At the LAK on r2SCAN geometries level, an O atom (bonded to 3 Ga; 3.65 Å from the defect) at interstitial H (charge +1; as a hydroxyl; nearest metals Zn at 2.4 Å, In at 2.6 Å, In at 2.9 Å, In at 3.1 Å and Ga at 3.2 Å) in low-density amorphous structure of InGaZnO4 at 5.24 grams per cubic centimetre (remark: such values missed their lab check; a learned potential made the glass) shows a C_Q(¹⁷O) of 6.05 MHz.